Zr₆ON (R3̄); r2SCAN meta-GGA; first-neighbor distance r(Zr–N) 2.25 Å; first-neighbor distance r(Zr–O) 2.28 Å
SrCu2In5 (Immm); r2SCAN meta-GGA; reflectance (λ = 450 nm) 67 %; reflectance (λ = 550 nm) 73 %; reflectance (λ = 633 nm) 74 %; reflectance (λ = 650 nm) 73 %
KIrCl₆ (C2/c); r2SCAN+rVV10; energy offset ΔE to the next same-spin valence band 0.04 eV
Na2Ba6Nb2O9(PO4)2 (P-3m1); r2SCAN meta-GGA; Nb quadrupolar coupling magnitude 9.47 MHz; Nb NQR frequency ν_NQR (highest line) 1.58 MHz; phosphorus electric field gradient (V_zz) -1.51 ×10²¹ V/m²; P-site field-gradient asymmetry parameter 0.00
Co₂Ni₂Ga (R3̄m); r2SCAN meta-GGA; bulk modulus B 187 GPa
Tl₄Ta₂Se₁₁ (P1̄); r2SCAN with spin–orbit coupling; spin-orbit-induced spin splitting in the valence band 0.00 meV; VB spin-splitting coefficient α 0.00 eV Å; energy separation of the spin-split conduction bands 0.00 meV; conduction-band spin-splitting constant α 0.00 eV Å
K₆H₂I₃Br (C2/m); r2SCAN+rVV10; Br quadrupolar coupling magnitude 32.1 MHz; Br NQR frequency ν_NQR (highest line) 16.0 MHz
Fe₂Rh₄ZnAl (P4/mmm); r2SCAN meta-GGA; reflectance (λ = 450 nm) 61 %; reflectance (λ = 550 nm) 59 %; reflectance (λ = 633 nm) 57 %; reflectance (λ = 650 nm) 57 %
Y₃PdSe₂ (Fddd); r2SCAN meta-GGA; E_f -1.62 eV atom⁻¹
Cs₃Rb₃CdI₈ (R3̄m); r2SCAN+rVV10; Rb quadrupolar coupling magnitude 7.85 MHz; Rb NQR frequency ν_NQR (highest line) 4.11 MHz; cadmium electric field gradient (V_zz) 0.21 ×10²¹ V/m²; Cd-site field-gradient asymmetry parameter 0.00
NiGa2Se4 (P1); r2SCAN meta-GGA; E_f -0.57 eV atom⁻¹
Na₂TlMoF₆ (P2₁/c); r2SCAN+U; V/N 15.6 Å³ per atom